First-principles data

Formula  Space group  Method  Remark  Result
MnAuIn  F-43m, #216  DFT (r2SCAN)  the magnetic order is undecided  total magnetic moment per atom 1.40 μB per atom
palladium difluoride (PdF2)  I41/amd, #141  hybrid DFT (HSE06)  -  calculated electronic band gap 3.42 eV